Simulation summary

Ag2BeS4Ti (I-42m), uniaxially strained by -3% along [100], zero transverse strain by TPSSh → calculated smallest direct gap 1.925 eV, energy relative to the unstrained cell 5.204 meV/atom, uniaxial stress, positive in tension -2.563 GPa
HfNNb2 (P4/nmm) by HSE06 → density of states within about 0.2 eV of the Fermi level 0.517 states/eV per atom
Br6HfRb2 (I4/m) by PBEsol → mean electronic relative permittivity 3.509, long-wavelength refractive index (mean over directions) 1.873, birefringence (extraordinary less ordinary index) -0.002
Ag2CuNi9 (C2/m) by PBEsol (remark: doubtful: it relaxed to a cell whose proportions differ from the given one's by over 8%) → energy of mixing from Ni3Cu and Ni3Ag in the R-3m structure 5.171 meV/atom, Poisson's ratio (Hill average) 0.330, longitudinal speed of sound in a polycrystal 5.518 km/s, transverse speed of sound in a polycrystal 2.780 km/s, elastic Debye temperature 410.6 K
GaN3Sc2 (C2/m) by evGW@r2SCAN → calculated band gap 1.84 eV
Al2CuHf (P4/mmm) by PBEsol → bulk modulus 124 GPa
MgGa2SnN4 (I-42m) by r²SCAN → static dielectric constant 10.1
ordered Rb0.5Li0.5I (Cmcm) by HSE06 → transverse speed of sound in a polycrystal 1.157 km/s, elastic Debye temperature 112.3 K